Computed values

| crystal | space group | case | theory | remark | result |
|---|---|---|---|---|---|
| InGaZnO4 (indium gallium zinc oxide) | P2/m, no. 10 | N_{O}–Vac_{In}, Ga and Zn ordered in rows, charge 0, spin 1, on the In site with 6 O at a mean 2.19 Å and the O site with 1 Ga and 3 In at a mean 2.15 Å, about C1 symmetry, nucleus: Ga with 5 O at 1.86 to 2.09 Å, 4.49 Å from the atom with the most spin | PBEsol on HSE06 geometries | the isotropic part lacks core polarization | isotropic hf interaction constant a of ⁶⁹Ga -0.24 MHz; Ga-69 dipolar hyperfine constant A_dip (A∥ = A_iso + 2A_dip) 0.16 MHz |
| H-terminated diamond(111) (one H per surface C atom) | - | band of the antisymmetric Mo-O stretch of O bonded to Mo (one mode per cell) at the reacting site after the step C-H* + MoO2Cl2 → C-MoO2Cl* + HCl, computational cell 0.9 nm² in area | rev-vdW-DF2 | not checked against measurements; the product may have lower forms | infrared band strength per cell for out-of-plane polarisation 0.0 km/mol |
| a-SiO2 terminated by OH at an areal density of 4.1 nm⁻² | - | band of the O-H stretch of weakly hydrogen-bonded OH bonded to Si (one mode per cell) at the reacting site before the step O-H* + HfCl4 → O-HfCl3* + HCl, computational cell 1.5 nm² in area | rev-vdW-DF2 | such values missed their lab check in r2SCAN+rVV10; one small patch, and a learned potential made the glass | harmonic vibrational wavenumber ν̃ 3598 cm⁻¹ |
| Ag (elemental silver) | Fm-3m, no. 225 | suspended (100)-oriented film, 1.85 nm in thickness,, 9-layer slab | r2SCAN | not checked against measurements | per-atom excess energy E_exc vs. bulk (0 K) 0.117 eV atom⁻¹; excess energy normalized by the nominal surface area at 0 K 1.00 J m⁻² |
| otherwise Cl-saturated Si(001)(2×1) containing rebonded SB steps | - | reaction Br* + H* → HBr(g) (recombinative desorption) at two neighbouring rebonded atoms at a step's foot (Si-Br and Si-H), slab model with a 4.73 nm² lateral cell | RPBE//r2SCAN+rVV10 | not checked against measurements | overall reaction energy, products separated 2.73 eV; pre-desorption reaction energy (to adsorbed products) 2.62 eV; desorption energy of the gaseous product 0.11 eV |
| Rh | Fm-3m | jump of one solute Ga atom into a neighboring Rh vacancy, 2.69 Å jump with fractional vector 0, 0.5, 0.5 | r2SCAN | not checked against measurements | saddle-point energy relative to the initial state 0.55 eV |
| a free-standing (11-20) film of 8 cation layers cut from wurtzite (P63mc) ZnO | - | bare | r2SCAN+rVV10 | not checked against measurements; the k-mesh can miss a band edge | χ (bulk CBM, two-surface average) 5.08 eV |
| initially bare Ni(110), after adsorbing 23.6 H per nm² | - | reaction H(g) → H(surface), 0.68 nm² cell | RPBE//r2SCAN+rVV10 | r2SCAN+rVV10 missed its lab check; its electronic state is in doubt | average reaction energy from zero to this coverage -2.48 eV |
| amorphous HfO2 on amorphous In3GaZn2O8 | - | O vacancy with added F (charge +1; 0.6 Å into the amorphous In3GaZn2O8 from the interface; nearest its centre are F at 0.0 Å, Zn at 2.0 Å and Hf at 2.2 Å) in a stack | PBEsol on HSE06 geometries | atoms' shifts narrowly missed their lab check; one small model of the interface; includes a wider rearrangement of the stack | defect-induced initial-state O 1s core-level shift for one atom 2.9 Å from the defect center 0.23 eV; defect-induced O 1s XPS binding energy shift in the initial-state approximation for the one atom of the lower-valued of 2 types located 3.0 Å from the center of the defect -0.48 eV; initial-state O 1s BE shift due to the defect for the atom with the higher of 2 distinct values 3.0 Å from its center 0.14 eV; defect-induced O 1s XPS binding energy shift in the initial-state approximation for the one atom of the lower-valued of 2 types located 3.2 Å from the center of the defect 0.08 eV; initial-state O 1s BE shift due to the defect for the atom with the higher of 2 distinct values 3.2 Å from its center 0.15 eV; defect-induced initial-state O 1s core-level shift for one atom 3.3 Å from the defect center 0.26 eV |
| AlF3 in the amorphous phase | - | reaction Al* + 3 F* + 2 HNMe2(g) → Al vacancy + AlF(NMe2)2(g) + 2 HF(g) at a top Al atom (originally bonded to 5 F), periodic surface cell, 1.39 nm² in area | HSE06-D3(BJ)//r2SCAN+rVV10 | r2SCAN+rVV10 missed its lab check on which materials etch; one site of one small amorphous model | overall reaction energy per atom removed 5.81 eV |
| amorphous indium zinc oxide with an atomic In:Zn ratio of 1:3 | - | O atom (neighbours Zn at 1.96 Å (which has 4 O), Zn at 1.98 Å (4 O), In at 2.06 Å (5 O), Zn at 2.34 Å (5 O)), defect-free, melt-quenched sample 4, broadened by 1 eV, energy scale aligned to the experimental peak of ZnO | r2SCAN with half a core hole | such values missed their lab check; a learned potential made the glass | oxygen K-edge photoabsorption onset (defined by σ reaching 0.25 Mb) 531.47 eV; E_centroid (O K-edge XAS, 528–548 eV) 538.46 eV; photon energy of the 1st of 2 absorption maxima at the oxygen K edge 535.0 eV; E_peak (O K-edge XAS, 2nd of 2 peaks) 542.9 eV |
| rhombohedral antimony tritelluride | R-3m, no. 166 | Ta_{Sb} center | r2SCAN+rVV10 | the spin is unsure | unpaired-spin count for q = +2 0.0; unpaired-spin count for q = +1 1; unpaired-spin count for q = 0 2; Ta local moment for q = +1 (PAW sphere) 0.64 μ_B; Ta local moment for q = 0 (PAW sphere) 0.90 μ_B |
| substitutional P on the Al site at the Σ3 (111)[1-10] symmetric tilt grain boundary of CsCl-type RuAl | - | substitutional at the most open Al site, one solute per 0.62 nm² | r2SCAN | not checked against measurements | solute binding energy relative to a substitutional site in bulk RuAl, negative if bound 1.38 eV |
| zinc-blende BP | F-43m | Ti on B's site, charge +1, Ti relaxed off the site | PBEsol (partly with r2SCAN force constants) + T-matrix | not checked against measurements; from a small supercell, whose images affect the defect strongly | resonance frequency for phonon scattering 4.8 THz |
| CH3CH adsorbed on Si-terminated ZrSi2(021) (axes c < a < b) | - | - | r2SCAN+rVV10//rev-vdW-DF2 | the same calculation in rev-vdW-DF2 missed its lab check | E_f (vs. CH4(g), H2(g)) 1.29 eV |
| COS on unpassivated, bare W(110) | - | adsorbed as the whole molecule, 0.88 per square nanometre | r2SCAN+rVV10 | at best metastable, as a reacted form is lower in r2SCAN+rVV10 | net Bader charge of the adsorbate -1.60 e; change in work function on adsorption (ΔΦ) 0.01 eV |
| one extra H2O molecule (intact or dissociated into two OH groups) in amorphous In-Ga-Zn-O (In:Ga:Zn = 1:1:4) | - | mean over sites beside voids, Fermi level at the conduction band minimum, against water vapour | DD-PBE0 | a learned potential made the glass; not checked against measurements, and a related check on crystals missed; without dispersion | formation energy (charge 0, as two hydroxyls) -1.09 eV; formation energy (charge 0, as a whole molecule) -0.39 eV |
| Ir (iridium) | Fm-3m, no. 225 | suspended (110)-oriented film, 0.27 nm in thickness,, 2 monolayers, 300 K, transport along [1-10] | PBEsol + non-self-consistent spin-orbit coupling on rescaled r2SCAN geometries | not checked against measurements | ballistic conductance per unit width 6.24 G₀/nm; specific ballistic conductance Gb/A 1.78 ×10¹⁵ S/m²; ballistic conductance per unit area normalised by its bulk value 0.919; CRTA conductivity divided by the bulk value at identical τ 0.719 |
| O vacancy near the interface between amorphous Al2O3 and bixbyite In2O3(001), Al2O3 on top | - | 4.7 Å into the bixbyite In2O3 from interface 1, total charge 0, reaction: the O vacancy + H2 → 2 H on its cations | r2SCAN | one path at one site in one model; an end point may not be fully relaxed; only H's modes are counted; not checked against measurements | zero-point energy contribution to the forward reaction barrier for hydrogen (¹H) -0.139 eV; ΔZPE of the forward barrier for D -0.098 eV; zero-point energy correction to the reverse barrier for hydrogen -0.077 eV; ZPE correction to the reverse activation energy (D) -0.054 eV; reaction-energy shift from zero-point motion for ¹H -0.062 eV; ΔZPE of reaction for D -0.044 eV |
| hexafluorobutadiene adsorbed on bare α-Al2O3(0001) | - | adsorbed as the whole molecule, 0.73 per square nanometre | r2SCAN+rVV10 | - | shortest interfacial C-Al bond, adsorbate C to substrate Al 2.06 Å; shortest interfacial F-Al bond, adsorbate F to substrate Al 1.92 Å; shortest interfacial C-O bond, adsorbate C to substrate O 1.41 Å; largest adsorption-induced change in C-C bond length 0.174 Å; largest Δr(C–F) upon adsorption 0.091 Å |
| amorphous Si2N2O surface terminated with 1.7 NH2, 3.4 OH and 3.4 NH groups per nm² | - | reaction AsH3 → AsH2* + H* (with the H going to the surface's N or O, opening one of the surface's Si-N bonds), 1.18 nm² of surface per supercell | r2SCAN+rVV10 | not checked against measurements; its edge-sharing tetrahedra may be unusually reactive; one patch of a glass that a learned potential made; the slab has a lower form | reaction energy to the adsorbed products relative to the separated reactants (annealed surface) -0.14 eV |
| [Al(H2O)6]³⁺(aq) + C2H6O7P2²⁻(aq) ⇌ [Al(C2H6O7P2)(H2O)5]⁺(aq) + H2O | - | ligand, in any protonation state: 1-hydroxyethane-1,1-diphosphonate | PBE0-D3(BJ)/SMD//B3LYP-D4 with no outer waters | the same calculation in ωB97M-V/SMD missed its lab check; the method's mean absolute error on like measurements is 8.8 log units | lg K for complex formation at 25 °C 23.0 |
| the gas-phase reaction BH2(NMe2) → BH(NMe2) + H | - | - | a collision-limit estimate on CCSD(T)//PBE0-D3(BJ) | not checked against measurements | maximum possible log10 k∞ at 200 °C, k∞ in s⁻¹ -31.9; maximum possible log10 k∞ at 300 °C, k∞ in s⁻¹ -23.3; maximum possible log10 k∞ at 400 °C, k∞ in s⁻¹ -17.2 |
| Si substituting for Co at the coincidence interface of B20 CoSi(001) with TiN(001) | - | Γ = 1/0.77 nm⁻² (antisite atoms), 4:9 surface-cell registry, azimuthal rotation 0°, TiN strained -2.4% and -2.4% | r2SCAN | not checked against measurements; an idealized interface, with no sites tried inside the TiN; the host has moments that may be an artifact; the interface was relaxed in a higher electronic state | free-surface segregation energy from a substitutional site in bulk CoSi (negative if bound) (antisite atom on the TiN fracture surface) -1.38 eV |